[DFT-r2SCAN] O vacancy with added H near the Al2O3/Ge(001) interface, in amorphous Al2O3, 0.4 Å from interface 1, where the upper (001) face of Ge meets Al2O3 (remark: one site in one model; this method missed its lab check): Ge–H interatomic distance, q = +1 = 1.521 Å, harmonic Ge–H stretching wavenumber in charge state +1 = 2176 cm^-1, anharmonic ν(Ge-H), q = +1 = 2114 cm^-1, harmonic Ge-D stretch wavenumber at charge state +1 = 1550 cm^-1, anharmonic Ge-D LVM wavenumber, q = +1 = 1518 cm^-1